Formula & Space group & Theory & Result \\
\hline
Ba8Ni2Au & C2/m, #12 & r2SCAN meta-GGA & Bader partial charge averaged over Ba sites 0.64 e; Bader partial charge averaged over Ni sites -1.63 e; Bader partial charge averaged over Au sites -1.82 e \\
Sr(OH)F & Pmn21, #31 & r2SCAN + spin-orbit coupling & SOC-induced valence-band spin splitting 0.00 meV; linear spin-splitting coefficient for holes 0.05 eV Å; magnitude of the conduction-band spin splitting 0.00 meV \\
CsRb2GaO3 & C2/m, #12 & r2SCAN shifted to the HSE06 gap & long-wavelength limit of the optical refractive index n∞ 1.73; electronic dielectric constant 3.00; refractive index at 589 nm 1.76; optical birefringence (λ → ∞) 0.031; birefringence at 589 nm 0.034; Abbe's number 33 \\
Ni3Sn & Fm-3m, #225 & r2SCAN meta-GGA & 3d-projected local density of states at the Fermi level per eV per nickel atom 0.69; 5s-projected local density of states at the Fermi level per eV per tin atom 0.041; 5p-projected local density of states at the Fermi level per eV per tin atom 0.31 \\